First-principles data

When C2GaInSc4Y2 (#139) is calculated with GGA-PBEsol (remark: doubtful: differences from other cells or methods may come from unequal k-meshes, smearings or other settings), the bulk modulus is 98 GPa.
When the (11-20) surface of In3GaPAs3 (P3m1) (10.5 Å film) is calculated with HISS, the ionization potential is 5.7 eV.
We ran rev-vdW-DF2 on Sb5Se8 (F-43m) and found that its density of states within about 0.4 eV of the Fermi level is 0.225 states/eV per atom.
We ran optPBE-vdW on As substituting for Sn in Pt2Zn3Sn2 (P63/mmc) (1 in 12) (remark: doubtful: it includes the strain energy of another functional's geometry) and found that its substitution energy is 0.5 eV.
When Zr2Cr3Si (P63/mmc) is calculated with HSE12s, the density of states within about 0.4 eV of the Fermi level is 0.688 states/eV per atom.
We ran r²SCAN on SnVW4 (#38) and found that its density is 15.53 g/cm³, its mean distance to the nearest neighbour is 2.710 Å, its lattice constant a is 3.275 Å, its lattice constant b is 4.436 Å, its lattice constant c is 13.32 Å and its mean distance from V to its 8 nearest neighbours is 2.727 Å.
When a neutral Mg vacancy defect (4-fold site) in Mg3Si2 (#127) (40-atom cell) is calculated with r²SCAN, the mean outward shift of the defect site's first shell of neighbours is -0.035 Å and the largest shift of a host atom is 0.127 Å.
We ran HSE on a (001) slab of Ag4Zr (about 14 Å thick ({110} on the underlying cubic axes), with Cd for the outermost Ag) and found that its work function is 3.9 eV.
We ran r2SCAN+SOC on a neutral Cu vacancy defect in Ba3Cu2Pt7 (#166) (36-atom cell, from the pure elements) (remark: doubtful: it includes the strain energy of another functional's geometry) and found that its defect formation energy is 0.8 eV.
When neutral antisite Al on the Ga sublattice in AlCo2GaIr2Ti2 (#115) (32-atom cell) is calculated with GGA-PBEsol, the mean outward shift of the defect site's first shell of neighbours is -0.013 Å and the largest shift of a host atom is 0.018 Å.
We ran vdW-DF-cx on the CoNiPdPt (100) surface (#119) (5.6 Å film) and found that its net moment is 0.9 μB per atom.
When the (101) surface of Ti2Cr (I4/mmm) (5.8 Å film) is calculated with HSE, the density of states within about 0.2 eV of the Fermi level is 0.668 states/eV per atom.
We ran SOGGA11 on BeP2Si (#31) and found that its energy of formation is -0.4 eV per atom.
When neutral antisite Li on the Cd sublattice (next to 6 Li, 3 P and 1 Sb) in Cd2Li2PSb (#160) (24-atom cell) is calculated with HSE, the computed widest gap near the Fermi level is 0.699 eV and the computed gap between filled and empty levels is 0.000 eV.
We ran WC on fluorite-type PtSn2 (#225) and found that its density of states within about 0.4 eV of the Fermi level is 0.378 states/eV per atom.
We ran r²SCAN on the AgNiTi (110) surface (#107) (6.7 Å film) and found that its work function is 4.4 eV.